{"compound": "the gas-phase dissociative ionization e⁻ + GeMeBr3 → GeMeBr2 + Br⁺ + 2 e⁻", "method": "B2GP-PLYP-D3(BJ)//ωB97X-D3(BJ)", "remark": "not checked against measurements", "thermochemical threshold energy at 0 K [eV]": 15.03}
{"compound": "gas-phase dissociative ionization e⁻ + HfI(NMe2)2 → HfI(NMe2) + NMe2⁺ + 2 e⁻", "method": "r²SCAN-D4//ωB97X-D3(BJ)", "remark": "not checked against measurements; a ground state's spin is unsure; the ion is taken intact, though it has a lower isomer", "thermochemical threshold energy at 0 K [eV]": 12.63}
{"compound": "gas-phase dissociative ionization e⁻ + SiMe2Cl2 → SiMe2Cl + Cl⁺ + 2 e⁻", "method": "B2GP-PLYP-D3(BJ)//ωB97X-D3(BJ)", "remark": "not checked against measurements", "thermochemical threshold energy at 0 K [eV]": 17.76}
{"compound": "process MoClI(g) + e⁻ → MoI(g) + Cl⁺(g) + 2e⁻", "method": "CCSD(T)//ωB97X-D3(BJ)", "remark": "not checked against measurements", "thermochemical threshold energy at 0 K [eV]": 16.72}
{"compound": "gas-phase ion-pair formation e⁻ + RhCp(C2H4) → RhCp⁻ + C2H4⁺ + e⁻", "method": "PBE0-D3(BJ)//ωB97X-D3(BJ)", "remark": "not checked against measurements", "thermochemical threshold energy at 0 K [eV]": 11.43}
{"compound": "the gas-phase dissociative ionization e⁻ + AlH(OSiMe3) → Al(OSiMe3)⁺ + H + 2 e⁻", "method": "ωB97M-V//ωB97X-D3(BJ)", "remark": "not checked against measurements", "thermochemical threshold energy at 0 K [eV]": 9.93}
{"compound": "electron-induced dipolar dissociation of gaseous Sc(NCO)3 into Sc(NCO)2⁺ and NCO⁻", "method": "r²SCAN-D4//ωB97X-D3(BJ)", "remark": "not checked against measurements", "thermochemical threshold energy at 0 K [eV]": 8.46}
{"compound": "the gas-phase dissociative ionization e⁻ + NHBr2 → NHBr + Br⁺ + 2 e⁻", "method": "CCSD(T)//ωB97X-D3(BJ)", "remark": "not checked against measurements", "thermochemical threshold energy at 0 K [eV]": 13.30}
{"compound": "the gas-phase dissociative electron attachment e⁻ + NbF4(NHMe) → NbF3(NHMe) + F⁻", "method": "r²SCAN-D4//ωB97X-D3(BJ)", "remark": "not checked against measurements", "thermochemical threshold energy at 0 K [eV]": 2.30}
{"compound": "electron-impact ion-pair formation from gas-phase NbF3Cl2 giving NbF2Cl2⁺ and F⁻", "method": "B2GP-PLYP-D3(BJ)//ωB97X-D3(BJ)", "remark": "not checked against measurements", "thermochemical threshold energy at 0 K [eV]": 9.49}
{"compound": "gas-phase H⁺ formation via e⁻ + CF2=CH → H⁺ + CF2C + 2e⁻", "system": "parent molecule: 2,2-difluorovinyl radical", "method": "ωB97M-V//ωB97X-D3(BJ)", "remark": "not checked against measurements", "thermochemical threshold energy at 0 K [eV]": 17.73}
{"compound": "gas-phase dissociative electron attachment e⁻ + GeMeCl3 → GeMeCl2 + Cl⁻", "method": "CCSD(T)//ωB97X-D3(BJ)", "remark": "not checked against measurements", "thermochemical threshold energy at 0 K [eV]": 0.54}